Within AM05, VW3 in Cmmm, orthorhombic is found to have a lowest optical-branch frequency at the BZ center (negative for an imaginary mode) of 99.13 1/cm.
sodium metathioantimonite (NaSbS2) in R-3m, rhombohedral was studied in MACE-MPA-0 (machine-learned potential), where its lowest optical-branch frequency at the BZ center (negative for an imaginary mode) equals 52.89 1/cm.
Within PET-OMat-S (machine-learned potential), Cu3In5 in Pm, monoclinic is found to have a lowest optical-branch frequency at the BZ center (negative for an imaginary mode) of 31.53 1/cm.
ZrPtS4 in P2/m, monoclinic was studied in MACE-MPA-0+D3(BJ) (machine-learned potential), where its lowest optical-branch frequency at the BZ center (negative for an imaginary mode) equals -58.86 1/cm.
CuHfF6 in P-1, triclinic was studied in PET-MAD-S 1.6 (machine-learned potential) (remark: doubtful), where its lowest optical-branch frequency at the BZ center (negative for an imaginary mode) equals 101.3 1/cm.
Cd2SeS in P-4m2, tetragonal (ε_[100] = -1%, uniaxial) was studied in Stillinger-Weber (force field), where its lowest optical-branch frequency at the BZ center (negative for an imaginary mode) equals 117.8 1/cm.
Within PET-MAD-S 1.6 (machine-learned potential), a sheet of SnS2 (+4.5% biaxial strain in its plane) is found to have a lowest optical-branch frequency at the BZ center (negative for an imaginary mode) of 183.7 1/cm.
Within DFT-r2SCAN, Ba2LaNbO6 in C2/m, monoclinic (-1.2% equibiaxial strain in (001)) is found to have a lowest optical-branch frequency at the BZ center (negative for an imaginary mode) of 76.25 1/cm.
Within DFT-PBE, Cs2BrI in P4/mmm, tetragonal (-0.5% equibiaxial strain in (001)) is found to have a lowest optical-branch frequency at the BZ center (negative for an imaginary mode) of 30.59 1/cm and a mean electronic dielectric constant ε∞ of 3.103.
Mg2Cd4Se3Te3 in P3m1 was studied in PET-OMAD-S (machine-learned potential), where its lowest optical-branch frequency at the BZ center (negative for an imaginary mode) equals 19.15 1/cm.
YScGaN3 in I4mm was studied in DFT-PBEsol, where its lowest optical-branch frequency at the BZ center (negative for an imaginary mode) equals -170.8 1/cm.
γ-copper monobromide in F-43m, cubic (+2% equibiaxial strain in (001)) was studied in PET-OMAD-S (machine-learned potential), where its lowest optical-branch frequency at the BZ center (negative for an imaginary mode) equals 133.5 1/cm.